Task: estimate the r²SCAN result for Ni2MnAl (I4/mmm, #139).
Answer: N_3d(EF) of Ni in states/(eV·Ni atom) 0.44, N_3d(EF) of Mn in states/(eV·Mn atom) 0.25 and N_3p(EF) of Al in states/(eV·Al atom) 0.31